First-principles data

Compound	Space group	System	Method	Bader charge of the Ge atom (defect charge -1) [e]
Ga7AlAs8	F-43m	Ge on As's site, an ordered alloy, on the 16e site with 4 Ga neighbours at a mean 2.46 Å	r²SCAN	-0.43